Formula  Space group  System  Method  Result
orthorhombic GeSi₃Sn₂  Imm2  uniaxial [010] strain of +3%  r2SCAN+rVV10  calculated bandgap energy 0.00 eV
rhombohedral B₂MgO₆Ti  R3̄  -  PBEsol  formation enthalpy -2.78 eV/atom